DFT results

Within LDA, a (11-20)-oriented surface of lithium niobite (LiNbO2) (7.2 Å film) is found to have a surface energy of 2.70 J m⁻².
Within HSE06, the GaAlPSb (11-20) surface (P3m1) (4.1 Å film) is found to have a calculated energy gap of 2.26 eV.